Calculated properties

| crystal | space group | method | result |
|---|---|---|---|
| Y5GaSe5 | C2/m | r2SCAN+rVV10 | mean atoms-in-molecules (AIM) basin volume for Y 15.8 Å3; mean atoms-in-molecules (AIM) basin volume for Ga 34.2 Å3; mean atoms-in-molecules (AIM) basin volume for Se 35.0 Å3 |
| MgPd3Ag2 | Cmmm | r²SCAN | Pd 4d partial density of states at the Fermi level per eV per Pd atom 0.12; Ag 4d partial density of states at the Fermi level per eV per Ag atom 0.047 |
| C10H20N4O4S | P-1 | r2SCAN+rVV10 | effective mass of electrons 17.00 m_e |
| VMn2B4 | Immm | r²SCAN | imaginary part of the interband dielectric function at 3 eV 14; imaginary part of the interband dielectric function at 5 eV 9.4 |